Simulation summary

The complex formed by a S-for-C substitution and the F interstitial in 4H-SiC (4H polytype, charge 0, Cs symmetry, atom: the defect's F, with 3 Si, 1 S and 4 C as neighbours) was studied in HSE06 at r2SCAN's lattice, where its single-atom (Einstein) wavenumber (stiffest axis, with all other atoms held) equals 460 cm-1.